Compound & Symmetry & System & Theory & Remark & Result & observed \\
\hline
Sr3Ge2N2 & P21/m & - & r²SCAN & - & formation energy -0.81 eV/atom & - \\
Cu5Al & P-62m & - & r²SCAN & - & density ρ 8.06 g/cc; decomposition energy (negative if stable) -1 meV per atom; cohesive energy (E_coh) 3.98 eV/atom; density of states at the Fermi level 0.27 per eV per atom & - \\
BaMgSbF & P4/nmm & - & r2SCAN+rVV10 & - & atomic volume 25.6 A^3/atom & - \\
hafnium disulfide (HfS2) & R-3m & - & r2SCAN+rVV10 & - & density ρ 5.87 g/cc; decomposition energy (negative if stable) 7 meV per atom; cohesive energy (E_coh) 6.08 eV/atom & HfS2 (hexagonal, P-3m1): density = 6.03 g/cm³ (theoretical density) \\
Cs2HgO2 & I4/mmm & - & r2SCAN with spin-orbit coupling & - & r2SCAN+SOC band gap 2.51 eV & - \\
Sr3Ru(CN)4 & P-1 & - & r2SCAN+rVV10 & without LO-TO splitting & top zone-centre optical mode 1909 1/cm & - \\
NaLiBe2F6 & C2/c & gap: G0W0, wavelength: 157, thickness: 500 & r2SCAN with independent particles and G0W0's gap & - & polarization-dependent absorption edge shift 0.36 eV; optical absorption coefficient α at 157 nm 0.00 per μm; ε∞ (IPA) 1.73; Abbe number (νd) 209.6 & - \\
K2Cd3BH4 & P3 & - & r2SCAN+rVV10 & - & density ρ 3.36 g/cc; decomposition energy (negative if stable) 54 meV per atom; cohesive energy (E_coh) 2.41 eV/atom; density of states at the Fermi level 0.12 per eV per atom & - \\
lead pyrotantalate (Pb2Ta2O7) & Ima2 & - & HSE06 & - & atomic volume 14.2 A^3/atom & - \\
BaPoO3 & R3c & - & r²SCAN & - & me* 0.76 m0 & - \\
hafnium molybdate (HfMo2O8) & P-3m1 & - & HSE06 & - & calculated Eg^dir 4.87 eV & - \\
3R-zirconium dichloride & R3m & - & HSE06 & - & calculated band-gap energy 1.37 eV & - \\
Ca2BN2(N3) & R-3m & - & r²SCAN & - & atomic volume 15.4 A^3/atom & - \\
BaSbO2Cl & Cmcm & - & an independent-particle absorption spectrum (r2SCAN, shifted to HSE06's gap) & - & absorption onset (α = 1 μm⁻¹) 4.68 eV; ε∞ (IPA) 3.80; Abbe number (νd) 29.2; polarization-dependent absorption edge shift 0.71 eV; double refraction for 350 nm light 0.132; real refractive index (350 nm) 2.11 & - \\
elpasolite K2LiScF6 & Fm-3m & - & r²SCAN & - & magnetization M 0.00 Bohr magnetons per atom & - \\
alpha-gallium oxide & R-3c & - & r²SCAN & - & calculated Kane energy at the minimum direct band gap 4.59 eV & - \\